{"formula": "BiIn₂IrO₈", "sg": "Cmmm, orthorhombic", "case": "V_O⁰ (next to 1 Bi and 2 In), 24 atoms per supercell", "xc": "r2SCAN", "remark": "not the ground state", "net μ_spin per cell [μ_B]": 4, "highest spin magnetic moment among all atomic sites [μ_B]": 0.905}
{"formula": "Ba₃Fe₂HfO₉", "sg": "P3̄m1, trigonal", "case": "V_O⁰ (next to 1 Fe and 1 Hf), 30 atoms per supercell", "xc": "PBEsol", "net μ_spin per cell [μ_B]": 14, "highest spin magnetic moment among all atomic sites [μ_B]": 3.479}